{"formula": "thallium cobalt trichloride(10-10) slab", "sg": "P63/mmc", "case": "17.6 Å film", "xc": "WC", "magnetic moment [μB/atom]": 0.60}
{"formula": "Mg2Eu intermetallic", "case": "(10-10) slab, about 11 Å thick, with Y for the outermost Eu", "xc": "DFT (PBEsol)", "magnetic moment [μB/atom]": 1.23}
{"formula": "strontium molybdenum fluoride (SrMoF6)", "sg": "I4/m", "case": "(110) face, 4.3 Å film", "xc": "r2SCAN meta-GGA", "magnetic moment [μB/atom]": 0.25}
{"formula": "α-copper(II) orthovanadate", "xc": "DFT (PBEsol)", "remark": "doubtful: a reported test of magnetic order or of stability may not show what is said of it", "magnetic moment [μB/atom]": 0.08}
{"formula": "CoCdOS", "case": "(100) slab, about 11 Å thick (on the ordered crystal's own axes)", "xc": "BEEF-vdW", "magnetic moment [μB/atom]": 0.52}
{"formula": "MnPt5Ni6", "sg": "Cmmm", "case": "(010) surface, 5.6 Å film", "xc": "r2SCAN meta-GGA", "magnetic moment [μB/atom]": 1.02}
{"formula": "copper metagermanate", "sg": "C2/m", "case": "nanosheet, 1 layer", "xc": "r2SCAN meta-GGA", "remark": "not the ground state", "magnetic moment [μB/atom]": 0.20}
{"formula": "Rh2Co3Ni intermetallic", "sg": "P3m1", "case": "(11-20) face, 3.9 Å film", "xc": "r2SCAN meta-GGA", "magnetic moment [μB/atom]": 1.55}
{"formula": "Mn2Zn5", "case": "(001) film, about 10 Å thick ({11-23} on the underlying hexagonal axes), with Cr for the outermost Mn", "xc": "HSE06 hybrid DFT", "magnetic moment [μB/atom]": 1.19}
{"formula": "EuTl3 intermetallic", "sg": "Pm-3m", "xc": "r2SCAN meta-GGA", "magnetic moment [μB/atom]": 1.80}
{"formula": "MnCoPtGa intermetallic", "case": "(110) slab, about 8 Å thick", "xc": "HSE06 hybrid DFT", "magnetic moment [μB/atom]": 1.45}
{"formula": "barium calcium iridium oxide (BaCaIr2O8)", "sg": "C2", "xc": "DFT (PBEsol)", "magnetic moment [μB/atom]": 0.17}